L12 Pt3Ga (space group Pm-3m), (111) surface by r2SCAN -> γ_surf 1.61 J/m2
Zr5N2 (space group C2/c), (201) surface by PBEsol -> γ_surf 2.23 J/m2